Q: What does r²SCAN+rVV10 give for a gain peak (mostly the antisymmetric N-C stretch of CH3 bonded to N; the lower in wavenumber of 2 such) in the infrared difference spectrum (after less before, reacting groups only, field normal to the surface, 20 cm-1 line width) of the step Hf-O-H* + SiH(NMe2)3 → Hf-O-SiH(NMe2)2* + HNMe2 (earlier: HfCl4 binds at O-H and loses Cl as HCl, then H2O replaces the grafted group's Cl with OH, releasing HCl (three times)) on low-cristobalite SiO₂(101) (single-silanol coverage: 4.9 nm⁻²) (1.6 nm² cell) (remark: such values missed their lab check in r2SCAN+rVV10; the product may have lower forms)?
A: The harmonic vibrational frequency is 1140 cm-1.